[HSE06 on r2SCAN geometries] amorphous In-Ga-Zn oxide (In:Ga:Zn = 4:2:3), In atom (bonded to 5 O; 3.21 Å from the defect) at an O vacancy holding one H (charge +1; as H on metal; the missing O was bonded to 1 In, 1 Ga and 1 Zn; nearest metals Ga at 2.0 Å, Zn at 2.0 Å, In at 2.2 Å, In at 3.2 Å and In at 3.3 Å) (remark: such values missed their lab check, which had only other elements; a learned potential made the glass; includes a lasting rearrangement of the glass): quadrupole coupling C_Q of ¹¹⁵In = -161 MHz
[r2SCAN] amorphous InGaZnO4 of low density (5.24 g/cm³), In atom (bonded to 5 O; 2.48 Å from the defect) at an O vacancy holding one H (charge -1; as H on metal; the missing O was bonded to 2 In and 1 Ga; nearest metals Ga at 1.8 Å, In at 2.2 Å, In at 2.5 Å, Ga at 3.2 Å and In at 3.5 Å) (remark: such values missed their lab check, which had only other elements; a learned potential made the glass; metals trap two of the electrons, and in HSE06 such forms are almost never as stable as charge +1; includes a lasting rearrangement of the glass): quadrupole coupling C_Q of ¹¹⁵In = 311 MHz, field-gradient asymmetry η = 0.41
[r2SCAN] amorphous In-Ga-Zn-O (In:Ga:Zn = 5:1:3), In atom (bonded to 6 O; 3.85 Å from the defect) at interstitial H (charge -1; as H on metal; nearest metals Zn at 1.7 Å, In at 1.8 Å, Zn at 2.6 Å, Zn at 3.1 Å and Ga at 3.2 Å) (remark: such values missed their lab check, which had only other elements; a learned potential made the glass; usually not the lowest form at this charge): quadrupole coupling C_Q of ¹¹⁵In = 153 MHz, field-gradient asymmetry η = 0.31
[HSE06 on r2SCAN geometries] amorphous In-Ga-Zn oxide (In:Ga:Zn = 2:1:3), In atom (bonded to 6 O at 2.12 to 2.51 Å), defect-free, quenched sample 2 (remark: such values missed their lab check, which had only other elements; a learned potential made the glass): quadrupole coupling C_Q of ¹¹⁵In = 223 MHz
[HSE06 on r2SCAN geometries] amorphous indium zinc oxide with an atomic In:Zn ratio of 1:2, In atom (bonded to 6 O at 2.14 to 2.37 Å), pristine, quenched model 2 (remark: such values missed their lab check, which had only other elements; a learned potential made the glass; the sign means little, as η is near 1): quadrupole coupling C_Q of ¹¹⁵In = -174 MHz
[HSE06 on r2SCAN geometries] amorphous In2O3, In atom (bonded to 6 O at 2.06 to 2.57 Å), pristine, quenched model 3 (remark: such values missed their lab check, which had only other elements; a learned potential made the glass): quadrupole coupling C_Q of ¹¹⁵In = -297 MHz
[r2SCAN] amorphous indium zinc oxide with an atomic In:Zn ratio of 5:1, In atom (bonded to 4 O and 1 H; to 4 O without the defect; 1.92 Å from the defect) at interstitial H (charge -1; as H on metal; nearest metals In at 1.9 Å, In at 1.9 Å, Zn at 2.8 Å, Zn at 2.9 Å and In at 3.1 Å) (remark: such values missed their lab check, which had only other elements; a learned potential made the glass; usually not the lowest form at this charge; includes a lasting rearrangement of the glass): quadrupole coupling C_Q of ¹¹⁵In = 242 MHz, field-gradient asymmetry η = 0.72
[HSE06 on r2SCAN geometries] amorphous In-Ga-Zn-O (In:Ga:Zn = 1:3:2), In atom (bonded to 5 O at 2.05 to 2.25 Å), pristine, quenched model 5 (remark: such values missed their lab check, which had only other elements; a learned potential made the glass; the sign means little, as η is near 1): quadrupole coupling C_Q of ¹¹⁵In = -265 MHz
[HSE06 on r2SCAN geometries] amorphous In-Ga-Zn-O (In:Ga:Zn = 1:3:6), In atom (neighbours O at 2.10, 2.12, 2.16, 2.19 and 2.35 Å; nearest metal Ga at 2.87 Å; 3.74 Å from the defect) at an O vacancy (charge +2; the missing O was bonded to 2 Ga and 1 Zn; nearest metals Ga at 1.8 Å, Zn at 2.0 Å, Ga at 2.7 Å, Zn at 3.0 Å and Zn at 3.5 Å) (remark: such values missed their lab check, which had only other elements; a learned potential made the glass; includes a lasting rearrangement of the glass): quadrupole coupling C_Q of ¹¹⁵In = -134 MHz, field-gradient asymmetry η = 0.69
[HSE06 on r2SCAN geometries] amorphous In-Ga-Zn-O (In:Ga:Zn = 3:1:2), In atom (bonded to 5 O and 1 H; to 5 O without the defect; 1.96 Å from the defect) at interstitial H (charge -1; as H on metal; nearest metals In at 1.8 Å, In at 2.0 Å, In at 2.8 Å, In at 3.0 Å and In at 3.4 Å) (remark: such values missed their lab check, which had only other elements; a learned potential made the glass; usually not the lowest form at this charge; includes a lasting rearrangement of the glass): quadrupole coupling C_Q of ¹¹⁵In = 268 MHz
[LAK on r2SCAN geometries] amorphous In-Ga-Zn-O (In:Ga:Zn = 10:1:1), In atom (bonded to 5 O; 3.11 Å from the defect) at interstitial H (charge -1; as H on metal; nearest metals In at 1.9 Å, In at 2.0 Å, Ga at 2.8 Å, Ga at 3.0 Å and In at 3.1 Å) (remark: such values missed their lab check, which had only other elements; a learned potential made the glass; usually not the lowest form at this charge): quadrupole coupling C_Q of ¹¹⁵In = 141 MHz
[HSE06 on r2SCAN geometries] amorphous In-Ga-Zn-O (In:Ga:Zn = 1:2:1), In atom (bonded to 4 O; to 5 O without the defect; 3.68 Å from the defect) at interstitial H (charge +1; as a hydroxyl; nearest metals Ga at 2.5 Å, In at 2.7 Å, Zn at 2.7 Å, In at 2.9 Å and Ga at 2.9 Å) (remark: such values missed their lab check, which had only other elements; a learned potential made the glass): quadrupole coupling C_Q of ¹¹⁵In = 195 MHz
[HSE06 on r2SCAN geometries] amorphous In-Ga-Zn-O (In:Ga:Zn = 3:1:1), In atom (bonded to 6 O; 3.81 Å from the defect) at an O vacancy holding one H (charge -1; as H on metal; the missing O was bonded to 2 In and 2 Zn; nearest metals Ga at 1.6 Å, In at 1.6 Å, Zn at 2.1 Å, Ga at 3.2 Å and Zn at 3.4 Å) (remark: such values missed their lab check, which had only other elements; a learned potential made the glass; it may ionize in a larger cell; metals trap two of the electrons, and in HSE06 such forms are almost never as stable as charge +1): quadrupole coupling C_Q of ¹¹⁵In = 171 MHz
[r2SCAN] amorphous In-Ga-Zn oxide (In:Ga:Zn = 4:1:1), In atom (bonded to 5 O; to 6 O without the defect; 2.89 Å from the defect) at interstitial H (charge -1; as H on metal; nearest metals In at 1.8 Å, In at 2.5 Å, In at 2.9 Å, Zn at 3.3 Å and Zn at 3.5 Å) (remark: such values missed their lab check, which had only other elements; a learned potential made the glass; usually not the lowest form at this charge; includes a lasting rearrangement of the glass): quadrupole coupling C_Q of ¹¹⁵In = 365 MHz, field-gradient asymmetry η = 0.31
[LAK on r2SCAN geometries] amorphous In-Ga-Zn-O (In:Ga:Zn = 1:1:2), In atom (bonded to 5 O; 3.61 Å from the defect) at interstitial H (charge +1; as a hydroxyl; nearest metals Zn at 2.2 Å, Zn at 2.5 Å, Zn at 2.5 Å, In at 2.7 Å and Zn at 3.1 Å) (remark: such values missed their lab check, which had only other elements; a learned potential made the glass): quadrupole coupling C_Q of ¹¹⁵In = 161 MHz
[LAK on r2SCAN geometries] amorphous In-Zn oxide (In:Zn = 2:1), In atom (neighbours O at 2.01, 2.10, 2.11 and 2.15 Å; nearest metal In at 3.33 Å; 2.13 Å from the defect) at an O vacancy (charge +2; the missing O was bonded to 3 In; nearest metals In at 2.1 Å, In at 2.6 Å, In at 3.4 Å, In at 3.5 Å and In at 3.5 Å) (remark: such values missed their lab check, which had only other elements; a learned potential made the glass): quadrupole coupling C_Q of ¹¹⁵In = 336 MHz, field-gradient asymmetry η = 0.34